Calculated properties

Task: estimate the PBEsol result for Na2Nb2As2O [I4/mmm].
Answer: net magnetization 0.0 Bohr magnetons per atom

Task: estimate the r2SCAN+rVV10 result for CsGaRhRuO6 [C2221].
Answer: net magnetization 0.0 Bohr magnetons per atom

Task: estimate the a constant relaxation time in r2SCAN with spin-orbit coupling result for NbPtAl [F-43m] (temperature: 300, doping: 20).
Answer: Seebeck coefficient at 300 K and an electron concentration of 10²⁰ cm⁻³ in the constant relaxation time approximation -60 uV/K and Seebeck coefficient at 300 K and a hole concentration of 10²⁰ cm⁻³ in the constant relaxation time approximation 132 uV/K

Task: estimate the HSE06 result for yttrium zirconate (Y2Zr2O7) [Ama2].
Answer: volume 13 Å³ per atom

Q: What does r2SCAN give for Ce2TaC2 [Immm] (remark: the magnetic order is undecided)?
A: The largest atomic magnetic moment is 0.37 μ_B, the J_s is 0.14 T, the absolute DOS spin polarization at E_F is 35 % and the magnetic energy difference ΔE = E_other − E_FM (lowest-energy other order) is 0.0 meV per magnetic atom.

Task: estimate the PBEsol result for Sr8Pd [Fm-3m].
Answer: shear modulus of elasticity 9 GPa and elastic modulus (E) 22 GPa

Task: estimate the r2SCAN result for Hf2AuC [Cmcm].
Answer: formation energy from the elements -0.8 eV atom⁻¹

Q: What does r2SCAN give for BaLaSiO3N [Pnma]?
A: The calculated E_g (direct) is 3.41 eV.

Q: What does r2SCAN+rVV10 give for Li3Zn4GaAl2Si10S10 [C2/m]?
A: The calculated bandgap is 0.8 eV.

Q: What does r2SCAN give for ScHf2NbGe8 [Imm2]?
A: The formation energy from the elements is -0.4 eV atom⁻¹.

Q: What does r2SCAN give for B6AsP5 [C222]?
A: The density ρ is 3.40 g/cc, the energy above the lowest-energy combination of other phases is 11 meV/atom and the cohesive energy is 5.16 eV atom⁻¹.

Task: estimate the HSE06+D3 result for ZnBeTe2 [Pna2_1].
Answer: calculated bandgap 2.7 eV

Q: What does r2SCAN give for potassium ditungstate (K2W2O7) [P2_1/c]?
A: The r2SCAN electronic dielectric constant is 3.80.

Task: estimate the r2SCAN result for a (100)-oriented surface of MgMo9Zn7Al18Ge [P1].
Answer: surface energy γ 1.5 J m⁻²

Task: estimate the r2SCAN+rVV10 result for InBAs2 [I-42d].
Answer: net magnetization 0.0 Bohr magnetons per atom

Q: What does r2SCAN give for CuZn3InS5 [P1]?
A: The density ρ is 4.39 g/cc, the energy above the lowest-energy combination of other phases is 11 meV/atom and the cohesive energy is 3.37 eV atom⁻¹.

Task: estimate the r2SCAN result for Li3Ca3Nd3Mg16Zn4 [R3m] (remark: 4f moments left out).
Answer: net magnetization 0.0 Bohr magnetons per atom

Q: What does r2SCAN+U give for a (11-2)-oriented surface of Ti11SiO24 [C2] (on: cation)?
A: The adsorption energy for H2O bound to a cationic metal or metalloid centre is -1.08 eV, the adsorption energy for NH3 bound to a cationic metal or metalloid centre is -1.30 eV and the relative energy of adsorption ΔE_ad(H2O) − ΔE_ad(NH3) at a surface metal or metalloid ion is 0.22 eV.

Q: What does r2SCAN give for a (001)-oriented surface of Sc5ZrN4 [C2/m]?
A: The surface energy γ is 1.8 J m⁻².

Q: What does r2SCAN give for lithium zirconium nitride (Li2ZrN2) [P-3m1]?
A: The density ρ is 4.37 g/cc, the energy above the lowest-energy combination of other phases is -113 meV/atom and the cohesive energy is 4.99 eV atom⁻¹.

Task: estimate the r2SCAN result for scheelite-type barium tungstate [I4_1/a].
Answer: average surface energy γ_avg of the Wulff particle 0.52 J m⁻², area fraction of the dominant facet family in the Wulff shape 41 %, particle flatness (Wulff model) 1.18, elongation of the equilibrium crystal habit 1, Wulff shape sphericity Ψ 0.93 and E_form (5 nm NP) -2.805 eV atom⁻¹

Task: estimate the PBEsol result for Sc3GeSi4 [P-6].
Answer: bulk elastic modulus 104 GPa

Q: What does RPBE give for a (100)-oriented surface of Ga9Ge2SiBiAs5 [Cm]?
A: The E_ads(H) from RPBE is -0.07 eV, the adsorption energy of OH calculated with the RPBE functional is 0.05 eV and the RPBE-calculated ΔE_ads(H) − ΔE_ads(OH) is -0.13 eV.

Task: estimate the r2SCAN result for the (21-30) surface of Zr3W2Si3C [P63/mcm].
Answer: surface energy γ 2.2 J m⁻²